Ag1 Mn3 Pd4 (Pmmm) by r2SCAN => spontaneous magnetization 0.45 T, spin polarisation P(E$_{F}$) 11 %
La1 Zn9 Zr2 (R$\bar{3}$m) by r2SCAN => spontaneous magnetization 0.13 T, spin polarisation P(E$_{F}$) -26 %
Eu3 Na1 O12 Ti4 (Pm) by r2SCAN => spontaneous magnetization 1.01 T, spin polarisation P(E$_{F}$) 99 %
Ni3 Pt1 (Pmmm) by r2SCAN => spontaneous magnetization 0.69 T, spin polarisation P(E$_{F}$) -74 %; vs measured: Ni0.75Pt0.25 (alloy): saturation moment per atom = 0.44 μB
Cu1 Ga1 Mn1 Pd1 (F$\bar{4}$3m) by r2SCAN => spontaneous magnetization 0.87 T, spin polarisation P(E$_{F}$) -14 %
Rb2UIBr5 (Cm) by r2SCAN+U => spontaneous magnetization 0.065 T
F12 Fr2 Li1 Pd3 (R$\bar{3}$m) by r2SCAN => spontaneous magnetization 0.039 T
NaNpO(PO4) (C2/c) by r2SCAN => spontaneous magnetization 0.30 T
Np1 O6 Tl1 W1 (C2/m) by r2SCAN => spontaneous magnetization 0.15 T
Ni6GaSi (P4/mmm) by r2SCAN => spontaneous magnetization 0.17 T, spin polarisation P(E$_{F}$) -74 %
Br8 Ga2 In1 U1 (P2/m) by r2SCAN+rVV10 => spontaneous magnetization 0.088 T
Al1 Co1 La4 (P2$_{1}$/m) by r2SCAN => spontaneous magnetization 0.026 T, spin polarisation P(E$_{F}$) 4 %
K4 Mn1 Np3 Te8 (R$\bar{3}$m) by r2SCAN+rVV10 => spontaneous magnetization 0.33 T, spin polarisation P(E$_{F}$) 100 %
CoSeS (P213) by r2SCAN => spontaneous magnetization 0.25 T, spin polarisation P(E$_{F}$) 100 %
Br12 Cs5 Tl2 (P$\bar{1}$) by r2SCAN+rVV10 => spontaneous magnetization 0.015 T
Ca1 F6 Mn1 Sr1 (P312) by r2SCAN+U => spontaneous magnetization 0.42 T
Cr1 S1 Se1 (R3m) by r2SCAN+rVV10 => spontaneous magnetization 0.44 T, spin polarisation P(E$_{F}$) 63 %
Ga2 Si1 Sr3 (Pnma) by r2SCAN => spontaneous magnetization 0.012 T, spin polarisation P(E$_{F}$) 3 %
Mn1 Zn17 Zr1 (R3m) by r2SCAN => spontaneous magnetization 0.17 T, spin polarisation P(E$_{F}$) -2 %
Ni1 Ta1 Ti1 (Fddd) by r2SCAN => spontaneous magnetization 0.055 T, spin polarisation P(E$_{F}$) -10 %
Ba2 Cr1 S4 (Pnma) by r2SCAN+rVV10 => spontaneous magnetization 0.13 T
O12 Pa2 Y5 (C2/m) by r2SCAN => spontaneous magnetization 0.041 T
Ag2 Ba1 Cl8 Rh1 (P$\bar{1}$) by r2SCAN+rVV10 => spontaneous magnetization 0.036 T, spin polarisation P(E$_{F}$) -46 %
Co3 Mg2 P1 (R$\bar{3}$m) by r2SCAN => spontaneous magnetization 0.34 T, spin polarisation P(E$_{F}$) -19 %